Relaxed structures from a DFT study of these cases:
- O on N's site with added H near the interface of Si3N4 on the polar faces of GaN
- O on N's site near the interface of Si3N4 on the polar faces of GaN

They can include metastable forms and reference structures, such as a clean host or a free molecule. Learned potentials proposed many of the starting structures, and made any amorphous part.

A periodic cell (Ga75H22N145OSi50), relaxed in HSE06:
293
Lattice="11.4786 0 0 -0.4415 11.4701 0 -0.2932 -0.2245 23.9293" pbc="T T T"
H 7.257 10.321 0.017
N 10.167 1.224 0.445
N 0.033 6.621 0.533
N 9.186 4.393 0.673
N 6.999 1.957 0.815
N 3.843 2.705 0.835
N 0.769 3.554 0.827
N 6.132 4.971 0.754
N 2.169 8.854 0.829
N 10.541 9.629 0.789
N 4.309 11.082 0.776
N 1.69 0.422 0.859
N 3.063 5.765 0.869
N 8.305 7.349 0.921
N 5.261 8.072 0.888
N 7.424 10.402 1.006
Ga 8.744 2.488 1.252
Ga 1.791 7.023 1.348
Ga 10.136 7.831 1.342
Ga 9.238 10.965 1.323
Ga 0.409 1.671 1.361
Ga 5.694 3.164 1.405
Ga 10.954 4.858 1.398
Ga 7.847 5.547 1.439
Ga 4.757 6.253 1.41
Ga 0.842 10.174 1.397
Ga 6.532 0.264 1.453
Ga 3.379 0.893 1.455
Ga 2.587 4.074 1.461
Ga 6.995 8.614 1.539
Ga 3.917 9.333 1.493
N 0.359 1.725 3.339
N 8.803 2.487 3.273
N 10.97 4.805 3.314
N 1.709 7.084 3.331
N 10.106 7.827 3.308
N 9.226 10.922 3.306
N 6.537 0.183 3.406
N 3.476 0.934 3.408
N 5.654 3.245 3.366
N 2.573 3.99 3.403
N 7.872 5.522 3.356
N 4.821 6.308 3.38
N 6.993 8.612 3.442
N 3.908 9.357 3.413
N 0.811 10.109 3.371
Ga 1.684 0.436 3.994
Ga 10.097 1.222 4.001
Ga 7.016 1.984 3.958
Ga 3.902 2.721 4.027
Ga 0.807 3.492 3.995
Ga 9.215 4.254 3.974
Ga 6.101 5.014 4.013
Ga 3.03 5.795 3.973
Ga -0.03 6.567 3.965
Ga 8.325 7.312 3.966
Ga 2.122 8.852 4.025
Ga 10.531 9.629 3.981
Ga 7.461 10.416 4.011
Ga 5.228 8.075 4.054
Ga 4.348 11.147 4.061
N 7.012 1.972 5.931
N 0.817 3.485 5.949
N 9.219 4.261 5.927
N 3.027 5.793 5.942
N -0.026 6.527 5.893
N 8.292 7.311 5.89
N 1.687 0.43 5.971
N 10.102 1.198 5.967
N 3.901 2.726 5.976
N 6.107 5.012 5.952
N 5.225 8.088 5.991
N 2.126 8.869 5.978
N 10.523 9.593 5.966
N 7.47 10.403 5.966
N 4.351 11.147 6.005
Ga 10.082 7.77 6.419
Ga 6.571 0.194 6.607
Ga 3.45 0.95 6.623
Ga 0.389 1.714 6.634
Ga 8.768 2.477 6.584
Ga 5.673 3.226 6.589
Ga 2.58 4.012 6.597
Ga 10.987 4.762 6.589
Ga 7.876 5.529 6.559
Ga 4.787 6.288 6.594
Ga 1.715 7.073 6.576
Ga 7.007 8.614 6.562
Ga 3.893 9.361 6.619
Ga 9.231 10.887 6.643
Ga 0.798 10.13 6.653
O 9.95 7.225 8.179
N 8.755 2.497 8.534
N 5.664 3.215 8.54
N 11.015 4.708 8.542
N 7.822 5.505 8.495
N 4.781 6.29 8.543
N 1.687 7.098 8.524
N 7.034 8.62 8.512
N 6.57 0.176 8.57
N 3.473 0.967 8.578
N 0.409 1.711 8.609
N 2.588 4.02 8.558
N 3.893 9.349 8.56
N 0.829 10.176 8.628
N 9.24 10.941 8.604
Ga 9.201 4.295 9.118
Ga -0.046 6.515 9.118
Ga 8.293 7.28 9.101
Ga 5.248 8.081 9.137
Ga 10.089 1.266 9.211
Ga 6.997 1.971 9.191
Ga 3.907 2.752 9.218
Ga 6.099 4.991 9.162
Ga 3.006 5.808 9.195
Ga 2.123 8.866 9.244
Ga 7.483 10.394 9.216
Ga 4.338 11.135 9.182
Ga 1.752 0.464 9.303
Ga 0.855 3.487 9.252
Ga 10.613 9.92 9.533
H 10.211 8.456 9.649
N 9.204 4.362 11.046
N -0.067 6.661 11.031
N 8.368 7.391 11.01
N 6.147 4.998 11.112
N 3.006 5.828 11.142
N 5.263 8.059 11.074
N 4.3 11.102 11.12
N 10.069 1.286 11.15
N 7.001 1.974 11.159
N 3.912 2.783 11.174
N 0.84 3.551 11.246
N 2.144 8.866 11.201
N 7.468 10.413 11.186
N 1.76 0.47 11.285
Ga 10.963 4.892 11.648
N 10.603 9.909 11.571
Ga 6.497 0.165 11.723
Ga 8.777 2.595 11.702
Ga 7.885 5.644 11.712
Ga 4.804 6.264 11.706
Ga 10.117 7.994 11.701
Ga 7.021 8.599 11.7
Ga 3.944 9.288 11.749
Ga 5.681 3.235 11.783
Ga 1.67 7.079 11.81
Ga 3.529 0.993 11.863
Ga 0.367 1.735 11.859
Ga 2.612 4.075 11.924
Ga 9.129 11.081 11.986
Ga 0.979 10.169 12.11
H 0.218 1.529 13.401
H 3.823 1.152 13.458
N 6.121 0.021 13.556
N 8.944 2.965 13.558
N 10.806 5.206 13.583
N 8.09 5.78 13.628
N 5.021 6.101 13.603
N 9.999 7.813 13.613
N 6.994 8.276 13.587
N 1.4 7.153 13.735
N 4.073 8.676 13.744
N 2.957 4.285 13.802
N 5.583 3.143 13.872
N 9.026 0.03 13.979
H -0.007 4.542 14.001
N 1.621 9.838 14.003
H 6.551 3.392 14.1
Si 9.163 4.585 14.078
Si 8.413 7.42 14.142
H 4.279 9.609 14.128
Si 5.508 7.607 14.191
Si -0.218 6.847 14.257
Si 4.56 4.651 14.361
H 0.46 2.662 14.463
Si 2.402 8.339 14.49
H 9.325 11.004 14.525
Si 5.587 1.345 14.575
Si 6.957 11.207 14.644
Si 8.83 1.746 14.737
N 0.563 3.405 15.157
N 7.247 1.397 15.3
Si 2.185 3.915 15.272
Si 0.915 10.604 15.282
N 1.527 0.812 15.522
N 9.219 4.336 15.744
N 10.687 10.65 15.688
N 3.376 2.744 15.846
N 4.659 0.464 15.906
N 10.107 1.848 15.92
N 5.703 7.651 15.903
N 8.477 7.864 15.852
N 6.592 10.18 15.931
N -0.384 6.791 16.01
N 4.707 4.833 16.092
Si 10.627 3.47 16.172
N 2.815 8.039 16.177
Si -0.094 0.81 16.29
Si 3.03 1.184 16.285
H 9.057 5.118 16.362
N 1.955 5.258 16.404
Si 7.046 8.592 16.435
Si 9.811 7.586 16.894
Si 4.389 7.928 16.903
N 1.297 10.03 16.916
Si 5.274 10.868 16.921
Si 4.539 3.342 16.985
H 6.409 2.044 17.061
Si 3.449 5.395 17.206
Si 0.498 5.756 17.151
Si -0.357 10.201 17.309
N 4.254 9.575 17.527
N 11.077 4.218 17.614
Si 2.522 9.159 17.605
N 5.688 2.35 17.719
H 6.818 6.05 17.838
N 2.597 1.358 17.929
N 10.307 8.914 17.939
N -0.139 0.318 18.01
N 9.407 6.433 18.086
N 4.073 6.698 18.103
N 6.849 0.119 18.176
N 3.504 4.004 18.205
N 7.091 8.768 18.15
H 2.052 0.617 18.339
N 0.609 6.75 18.586
H 8.744 2.146 18.689
Si 7.937 5.991 18.793
Si 2.683 2.729 18.941
Si 7.372 10.36 18.877
Si 10.07 3.891 19.05
N 9.658 2.21 19.125
Si 5.905 1.275 19.151
N 8.363 4.427 19.336
N 2.121 8.84 19.338
Si 10.37 0.685 19.424
Si 10.575 6.513 19.372
N 8.982 10.672 19.499
Si 10.113 9.295 19.639
Si 6.509 8.122 19.714
Si 4.283 6.274 19.822
Si 1.609 7.261 19.937
N 4.986 -0.073 19.953
N 1.31 3.027 19.968
N 3.827 2.285 20.118
N 10.939 4.979 20.074
N 5.433 4.899 20.177
N 7.503 6.856 20.244
N 2.57 5.857 20.269
N 9.901 7.771 20.317
N 4.903 7.921 20.269
N 6.646 9.749 20.314
N 6.406 2.477 20.36
Si 7.116 4.045 20.432
N 2.148 0.313 20.502
Si 1.133 4.654 20.61
N -0.018 9.884 20.586
Si 1.727 10.057 20.575
Si 3.781 0.725 20.799
Si 4.904 3.358 20.756
Si 4.79 9.735 20.799
Si 1.14 1.595 21.049
N 11 0.928 21.138
H -0.374 10.699 21.1
N 0.7 7.355 21.547
Si 8.696 7.365 21.465
H 0.155 8.215 21.498
N 3.148 9.881 21.668
Si 7.269 10.083 21.912
N 8.379 0.27 22.152
N 7.368 4.296 22.169
N 0.778 4.821 22.318
N 8.204 8.732 22.32
N 4.522 3.624 22.411
N 9.548 6.016 22.356
N 5.538 10.141 22.398
H 7.576 0.812 22.487
N 4.082 0.93 22.473
Si 9.815 1.247 22.505
N 1.684 2.293 22.534
N 10.129 3.022 22.52
H 5.493 6.11 22.56
Si -0.165 6.224 22.637
Si 8.974 4.385 22.83
Si 5.789 4.712 22.934
Si 3.433 2.396 23.043
Si 0.386 3.341 23.035
Si 4.061 10.821 22.955
H 1.932 8.643 23.739
H 10.18 9.393 23.7
H 7.966 7.283 23.841
H 4.998 7.9 23.799

A periodic cell (Ga75H22N145OSi50, charge +1, net moment 1 μB), relaxed in HSE06:
293
Lattice="11.4786 0 0 -0.4415 11.4701 0 -0.2932 -0.2245 23.9293" pbc="T T T"
H 7.182 10.29 0.007
N 10.159 1.227 0.42
N 0.03 6.617 0.519
N 9.183 4.397 0.675
N 6.991 1.959 0.81
N 3.84 2.71 0.823
N 0.761 3.563 0.82
N 6.131 4.972 0.752
N 10.543 9.628 0.803
N 4.308 11.083 0.76
N 1.68 0.421 0.949
N 3.065 5.758 0.864
N 8.296 7.344 0.908
N 5.269 8.063 0.876
N 2.161 8.852 0.852
N 7.402 10.392 0.987
Ga 8.735 2.496 1.238
Ga 0.381 1.693 1.335
Ga 1.782 7.002 1.324
Ga 10.126 7.812 1.304
Ga 9.21 10.974 1.268
Ga 6.529 0.268 1.443
Ga 3.403 0.903 1.426
Ga 5.69 3.169 1.397
Ga 10.947 4.865 1.4
Ga 7.842 5.548 1.443
Ga 4.757 6.249 1.403
Ga 0.837 10.165 1.417
Ga 2.581 4.07 1.453
Ga 6.999 8.605 1.546
Ga 3.937 9.331 1.456
N 0.326 1.766 3.312
N 8.791 2.5 3.263
N 10.961 4.826 3.326
N 1.69 7.049 3.315
N 10.094 7.814 3.277
N 9.194 10.948 3.257
N 6.529 0.192 3.398
N 3.507 0.954 3.378
N 5.655 3.258 3.363
N 2.567 3.984 3.401
N 7.871 5.537 3.368
N 4.815 6.309 3.379
N 3.94 9.359 3.377
N 7.008 8.606 3.454
N 0.811 10.109 3.474
Ga 1.7 0.538 3.865
Ga 2.197 8.781 3.928
Ga 10.435 9.616 3.876
Ga 10.079 1.235 3.981
Ga 7.01 1.993 3.95
Ga 3.912 2.735 4.027
Ga 0.795 3.518 3.995
Ga 9.207 4.258 3.972
Ga 6.102 5.021 4.014
Ga 3.031 5.78 3.97
Ga -0.052 6.585 3.99
Ga 8.337 7.313 3.998
Ga 5.242 8.069 4.05
Ga 7.442 10.425 4
Ga 4.348 11.152 4.049
N 1.698 0.498 5.888
N 7.005 1.979 5.928
N 9.214 4.265 5.929
N 3.021 5.795 5.942
N 2.17 8.831 5.904
N 10.479 9.62 5.88
Ga 0.821 10.142 5.876
N 10.094 1.208 5.952
N 3.901 2.733 5.979
N 0.806 3.501 5.955
N 6.113 5.025 5.959
N -0.06 6.572 5.953
N 8.338 7.333 5.955
N 5.226 8.091 5.988
N 7.454 10.409 5.957
N 4.337 11.15 5.996
Ga 10.099 7.847 6.527
Ga 6.558 0.205 6.601
Ga 3.449 0.957 6.624
Ga 0.372 1.723 6.624
Ga 8.759 2.482 6.584
Ga 5.673 3.236 6.592
Ga 2.576 4.013 6.601
Ga 10.974 4.773 6.586
Ga 7.88 5.535 6.559
Ga 4.784 6.293 6.597
Ga 1.715 7.07 6.586
Ga 7 8.623 6.572
Ga 3.902 9.369 6.616
Ga 9.209 10.909 6.617
H 0.678 10.173 7.888
N 8.758 2.492 8.539
N 5.665 3.232 8.543
N 10.987 4.792 8.541
N 7.881 5.559 8.499
N 4.787 6.288 8.546
N 1.713 7.097 8.532
O 10.101 7.879 8.532
N 6.999 8.629 8.52
N 6.541 0.188 8.565
N 3.435 0.959 8.583
N 0.39 1.716 8.603
N 2.574 4.015 8.561
N 3.879 9.353 8.555
N 9.216 10.893 8.583
N 0.793 10.14 8.891
Ga 9.201 4.291 9.139
Ga 8.267 7.329 9.143
Ga 10.081 1.232 9.214
Ga 6.99 1.974 9.196
Ga 3.901 2.75 9.225
Ga 6.12 5.007 9.165
Ga 3.021 5.789 9.206
Ga -0.012 6.555 9.164
Ga 5.228 8.079 9.152
Ga 7.433 10.4 9.212
Ga 4.314 11.138 9.195
Ga 0.834 3.508 9.252
Ga 2.171 8.819 9.298
Ga 1.725 0.507 9.378
Ga 10.476 9.735 9.464
N 8.354 7.375 11.036
N 9.199 4.338 11.058
N 6.142 4.983 11.111
N 3.004 5.801 11.149
N -0.063 6.641 11.062
N 5.25 8.046 11.086
N 4.274 11.09 11.13
N 10.06 1.237 11.151
N 6.991 1.961 11.16
N 3.899 2.756 11.179
N 0.827 3.528 11.244
N 2.158 8.825 11.231
N 7.431 10.396 11.178
N 1.726 0.445 11.335
N 10.538 9.757 11.427
Ga 6.474 0.159 11.73
Ga 8.769 2.563 11.71
Ga 10.958 4.862 11.669
Ga 7.87 5.614 11.731
Ga 4.799 6.248 11.717
Ga 7 8.587 11.723
Ga 5.67 3.218 11.789
Ga 1.68 7.043 11.849
Ga 10.089 7.892 11.77
Ga 3.946 9.28 11.792
Ga 3.508 0.973 11.9
Ga 0.339 1.722 11.888
Ga 2.606 4.05 11.935
Ga 9.104 11.021 11.952
Ga 0.945 10.108 12.077
H 0.166 1.542 13.425
H 3.798 1.137 13.482
N 6.111 0.005 13.561
N 8.941 2.944 13.559
N 10.8 5.186 13.596
N 8.085 5.761 13.639
N 5.016 6.085 13.609
N 6.985 8.257 13.602
N 9.994 7.791 13.652
N 2.95 4.269 13.807
N 1.397 7.121 13.76
N 4.065 8.665 13.765
N 5.579 3.127 13.875
N 9.024 -0.002 13.967
H -0.015 4.519 14.019
N 1.584 9.804 13.988
H 6.547 3.377 14.101
Si 9.156 4.562 14.091
Si 8.398 7.397 14.169
Si 5.498 7.589 14.208
H 4.271 9.592 14.164
Si -0.219 6.818 14.287
Si 4.554 4.634 14.368
H 0.457 2.649 14.477
Si 2.388 8.322 14.506
H 9.322 10.976 14.52
Si 5.591 1.33 14.588
Si 6.955 11.183 14.643
Si 8.832 1.721 14.736
N 0.559 3.394 15.168
N 7.251 1.375 15.299
Si 2.181 3.903 15.282
Si 0.905 10.59 15.274
N 1.526 0.798 15.512
N 10.68 10.639 15.684
N 3.375 2.732 15.849
N 9.21 4.315 15.755
N 4.657 0.452 15.91
N 10.106 1.832 15.918
N 5.696 7.634 15.915
N 8.468 7.844 15.868
N 6.586 10.163 15.933
N -0.39 6.772 16.027
N 4.705 4.822 16.095
Si 10.621 3.453 16.184
N 2.808 8.028 16.187
Si -0.094 0.797 16.287
Si 3.026 1.171 16.285
H 9.044 5.098 16.372
N 1.952 5.246 16.411
Si 7.038 8.578 16.446
Si 9.806 7.572 16.908
Si 4.382 7.918 16.914
N 1.292 10.02 16.908
Si 5.272 10.856 16.926
Si 4.537 3.331 16.989
H 6.413 2.037 17.065
Si 3.448 5.385 17.211
Si 0.496 5.739 17.165
Si -0.362 10.189 17.306
N 4.249 9.567 17.531
N 11.073 4.205 17.623
Si 2.515 9.155 17.608
N 5.689 2.34 17.72
H 6.813 6.042 17.848
N 2.589 1.349 17.927
N 10.305 8.904 17.942
N -0.141 0.307 18.006
N 9.403 6.421 18.097
N 4.069 6.687 18.109
N 6.849 0.109 18.175
N 3.503 3.994 18.207
N 7.087 8.758 18.156
H 2.041 0.609 18.337
N 0.607 6.738 18.593
H 8.74 2.138 18.68
Si 7.932 5.983 18.803
Si 2.677 2.72 18.939
Si 7.372 10.351 18.878
N 9.651 2.201 19.122
Si 10.065 3.882 19.057
Si 5.907 1.266 19.151
N 8.36 4.419 19.343
N 2.115 8.835 19.338
Si 10.365 0.677 19.416
Si 10.571 6.505 19.38
N 8.981 10.663 19.498
Si 10.111 9.289 19.641
Si 6.506 8.114 19.718
Si 4.282 6.267 19.826
Si 1.609 7.255 19.937
N 4.983 -0.08 19.952
N 1.307 3.021 19.967
N 3.82 2.28 20.118
N 10.936 4.97 20.081
N 5.433 4.894 20.178
N 2.569 5.85 20.27
N 7.5 6.851 20.253
N 9.9 7.766 20.321
N 4.9 7.916 20.272
N 6.644 9.743 20.315
N 6.401 2.469 20.363
Si 7.112 4.035 20.434
N 2.143 0.308 20.5
Si 1.135 4.65 20.605
N -0.022 9.88 20.591
Si 1.722 10.053 20.574
Si 4.9 3.353 20.75
Si 3.776 0.72 20.792
Si 4.789 9.728 20.795
Si 1.135 1.59 21.044
N 10.994 0.927 21.131
H -0.378 10.696 21.1
N 0.7 7.353 21.547
Si 8.693 7.366 21.467
H 0.154 8.213 21.495
N 3.146 9.878 21.666
Si 7.271 10.084 21.909
N 8.371 0.274 22.137
N 7.363 4.291 22.171
N 0.782 4.819 22.315
N 8.207 8.736 22.325
H 7.564 0.823 22.448
N 4.517 3.625 22.406
N 9.544 6.016 22.356
N 5.539 10.139 22.396
N 4.073 0.93 22.469
Si 9.806 1.254 22.48
N 1.672 2.281 22.538
N 10.121 3.027 22.513
H 5.49 6.111 22.558
Si -0.169 6.219 22.621
Si 8.969 4.387 22.826
Si 5.786 4.712 22.927
Si 4.061 10.822 22.939
Si 3.428 2.4 23.029
Si 0.378 3.344 23.026
H 10.224 9.398 23.71
H 7.938 7.278 23.828
H 5.026 7.881 23.787
H 1.899 8.655 23.759

A periodic cell (Ga75H22N145OSi50, charge +1, net moment 1 μB), relaxed in HSE06:
293
Lattice="11.4786 0 0 -0.4415 11.4701 0 -0.2932 -0.2245 23.9293" pbc="T T T"
H 7.24 10.337 0.008
N 10.161 1.227 0.441
N 0.024 6.621 0.53
N 9.185 4.39 0.667
N 6.129 4.973 0.744
N 1.686 0.428 0.848
N 6.993 1.96 0.805
N 3.839 2.708 0.824
N 0.762 3.554 0.822
N 2.167 8.863 0.812
N 10.535 9.63 0.779
N 4.307 11.084 0.769
N 8.292 7.349 0.908
N 5.255 8.08 0.867
N 3.046 5.768 1.024
N 7.417 10.41 0.997
Ga 8.739 2.484 1.25
Ga 10.114 7.84 1.336
Ga 9.23 10.968 1.317
Ga 3.377 0.882 1.448
Ga 0.391 1.66 1.359
Ga 5.695 3.161 1.404
Ga 10.94 4.854 1.399
Ga 7.856 5.545 1.435
Ga 4.849 6.277 1.421
Ga 1.703 7.095 1.376
Ga 0.828 10.187 1.39
Ga 6.528 0.269 1.452
Ga 2.546 3.969 1.489
Ga 6.999 8.627 1.531
Ga 3.915 9.345 1.488
N 0.355 1.725 3.333
N 8.798 2.487 3.267
N 10.964 4.803 3.311
N 7.864 5.523 3.347
N 1.709 7.076 3.32
N 10.101 7.826 3.299
N 9.221 10.921 3.298
N 6.532 0.184 3.4
N 3.471 0.936 3.399
N 5.647 3.246 3.359
N 2.567 3.998 3.4
N 4.801 6.303 3.358
N 6.985 8.61 3.43
N 3.901 9.356 3.403
N 0.807 10.106 3.361
Ga 1.679 0.436 3.997
Ga 10.091 1.22 4.002
Ga 7.013 1.982 3.961
Ga 3.906 2.713 4.035
Ga 0.789 3.488 4.006
Ga 9.205 4.251 3.977
Ga 6.101 5.006 4.015
Ga 3.023 5.793 4.006
Ga -0.047 6.563 3.969
Ga 8.318 7.313 3.966
Ga 2.12 8.864 4.03
Ga 10.524 9.63 3.982
Ga 7.457 10.418 4.011
Ga 5.223 8.085 4.054
Ga 4.345 11.15 4.062
N 7.007 1.973 5.927
N 0.815 3.486 5.947
N 9.215 4.262 5.923
N 6.101 5.015 5.944
N 3.024 5.793 5.945
N -0.027 6.529 5.887
N 8.288 7.312 5.884
N 1.684 0.429 5.966
N 10.098 1.198 5.962
N 3.896 2.728 5.972
N 5.22 8.085 5.981
N 2.123 8.866 5.971
N 10.519 9.593 5.96
N 7.465 10.402 5.96
N 4.347 11.146 6
Ga 10.078 7.771 6.421
Ga 6.567 0.194 6.61
Ga 3.446 0.948 6.628
Ga 0.384 1.711 6.639
Ga 8.765 2.476 6.587
Ga 5.67 3.227 6.594
Ga 2.575 4.007 6.609
Ga 10.982 4.763 6.595
Ga 7.873 5.53 6.562
Ga 4.787 6.289 6.605
Ga 1.708 7.076 6.586
Ga 7.004 8.614 6.565
Ga 3.891 9.361 6.622
Ga 9.227 10.887 6.645
Ga 0.794 10.131 6.657
O 9.945 7.215 8.172
N 8.752 2.495 8.532
N 5.661 3.216 8.537
N 11.013 4.707 8.541
N 7.818 5.503 8.492
N 4.778 6.289 8.544
N 1.684 7.097 8.524
N 7.032 8.619 8.508
N 6.568 0.175 8.567
N 3.472 0.967 8.576
N 0.407 1.71 8.607
N 2.586 4.019 8.559
N 3.892 9.347 8.557
N 0.829 10.176 8.625
N 9.239 10.94 8.601
Ga 9.199 4.294 9.121
Ga -0.05 6.514 9.123
Ga 8.29 7.278 9.104
Ga 5.246 8.081 9.143
Ga 10.086 1.265 9.214
Ga 6.996 1.97 9.194
Ga 3.906 2.75 9.224
Ga 6.097 4.989 9.168
Ga 3.004 5.807 9.202
Ga 2.121 8.866 9.249
Ga 7.482 10.393 9.218
Ga 4.337 11.134 9.186
Ga 1.75 0.464 9.306
Ga 0.852 3.486 9.258
Ga 10.612 9.919 9.534
H 10.22 8.451 9.636
N 9.204 4.361 11.046
N -0.067 6.659 11.033
N 8.369 7.39 11.009
N 6.147 4.997 11.113
N 3.006 5.826 11.143
N 5.264 8.058 11.075
N 4.299 11.1 11.12
N 10.069 1.285 11.15
N 7.001 1.974 11.158
N 3.912 2.782 11.175
N 0.84 3.549 11.246
N 2.145 8.865 11.201
N 7.467 10.412 11.185
N 1.759 0.468 11.284
N 10.602 9.906 11.567
Ga 6.497 0.164 11.725
Ga 8.777 2.594 11.705
Ga 10.963 4.89 11.653
Ga 7.885 5.642 11.715
Ga 4.804 6.262 11.71
Ga 10.118 7.991 11.704
Ga 7.022 8.599 11.703
Ga 5.681 3.233 11.786
Ga 1.67 7.078 11.813
Ga 3.945 9.287 11.753
Ga 3.528 0.991 11.867
Ga 0.367 1.733 11.861
Ga 2.613 4.073 11.928
Ga 9.129 11.08 11.988
Ga 0.978 10.167 12.11
H 0.219 1.528 13.403
H 3.816 1.148 13.459
N 6.123 0.021 13.557
N 8.946 2.964 13.56
N 10.809 5.205 13.585
N 8.092 5.779 13.63
N 5.023 6.099 13.604
N 10.003 7.812 13.614
N 6.997 8.275 13.589
N 1.404 7.151 13.736
N 4.077 8.676 13.745
N 2.96 4.282 13.805
N 5.587 3.141 13.873
N 9.03 0.029 13.979
H -0.004 4.54 14.004
N 1.623 9.837 14.001
H 6.555 3.391 14.1
Si 9.166 4.584 14.081
Si 8.416 7.418 14.143
H 4.282 9.609 14.129
Si 5.511 7.605 14.192
Si -0.214 6.845 14.258
Si 4.564 4.649 14.362
H 0.461 2.663 14.468
Si 2.405 8.339 14.49
H 9.329 11.002 14.524
Si 5.594 1.345 14.578
Si 6.962 11.205 14.644
Si 8.834 1.745 14.74
N 0.567 3.404 15.163
N 7.251 1.395 15.304
Si 2.189 3.913 15.274
Si 0.919 10.605 15.281
N 1.532 0.813 15.523
N 9.223 4.336 15.748
N 10.691 10.65 15.688
N 4.663 0.464 15.909
N 10.109 1.848 15.925
N 3.381 2.744 15.852
N 5.707 7.648 15.904
N 8.482 7.861 15.854
N 6.597 10.178 15.932
N -0.378 6.79 16.012
N 4.714 4.833 16.095
Si 10.63 3.47 16.177
N 2.82 8.039 16.179
Si -0.09 0.811 16.289
Si 3.035 1.183 16.286
H 9.058 5.12 16.363
N 1.961 5.256 16.408
Si 7.05 8.59 16.433
Si 9.817 7.585 16.894
Si 4.394 7.929 16.902
N 1.302 10.033 16.916
Si 5.279 10.866 16.918
Si 4.546 3.341 16.987
H 6.414 2.042 17.06
Si 3.456 5.394 17.205
Si 0.504 5.755 17.151
Si -0.352 10.2 17.307
N 4.26 9.575 17.531
N 11.081 4.219 17.621
Si 2.527 9.162 17.601
N 5.697 2.35 17.722
H 6.822 6.046 17.841
N 2.602 1.358 17.932
N 10.315 8.912 17.941
N -0.135 0.316 18.011
N 9.414 6.433 18.09
N 4.077 6.698 18.104
N 6.859 0.117 18.175
N 3.514 4.006 18.211
N 7.097 8.765 18.15
H 2.046 0.619 18.334
N 0.617 6.745 18.591
H 8.767 2.146 18.654
Si 7.944 5.991 18.792
Si 2.683 2.731 18.938
Si 7.381 10.357 18.874
Si 5.921 1.271 19.147
N 9.661 2.209 19.133
Si 10.08 3.889 19.056
N 8.372 4.428 19.342
N 2.127 8.841 19.338
Si 10.373 0.682 19.419
Si 10.58 6.513 19.372
N 8.988 10.668 19.503
Si 10.121 9.294 19.638
Si 6.513 8.121 19.709
Si 4.289 6.279 19.818
Si 1.617 7.264 19.933
N 4.993 -0.07 19.953
N 1.308 3.03 19.968
N 3.812 2.295 20.134
N 10.947 4.98 20.09
N 5.439 4.904 20.188
N 7.508 6.856 20.245
N 2.578 5.861 20.28
N 9.911 7.769 20.322
N 4.908 7.922 20.271
N 6.65 9.749 20.313
N 6.4 2.479 20.364
Si 7.118 4.042 20.425
N 2.152 0.312 20.504
Si 1.147 4.659 20.608
N -0.013 9.882 20.592
Si 1.731 10.057 20.573
Si 4.901 3.363 20.75
Si 3.785 0.728 20.792
Si 4.796 9.735 20.793
Si 1.143 1.594 21.042
N 11.003 0.929 21.138
H -0.37 10.695 21.107
Si 8.698 7.369 21.46
H 0.166 8.222 21.504
N 0.709 7.36 21.557
N 3.153 9.879 21.669
Si 7.275 10.082 21.907
N 8.381 0.27 22.148
N 7.372 4.293 22.167
N 0.807 4.831 22.337
N 8.207 8.731 22.326
N 4.511 3.638 22.413
N 9.55 6.015 22.358
N 5.544 10.138 22.4
H 7.576 0.815 22.474
N 4.089 0.93 22.47
Si 9.818 1.246 22.492
N 1.684 2.293 22.532
N 10.136 3.027 22.518
H 5.494 6.115 22.564
Si -0.169 6.228 22.62
Si 8.977 4.386 22.823
Si 5.799 4.712 22.913
Si 4.065 10.819 22.944
Si 3.432 2.39 23.025
Si 0.384 3.34 23.024
H 1.921 8.654 23.721
H 10.168 9.394 23.69
H 7.956 7.289 23.828
H 5.006 7.919 23.779
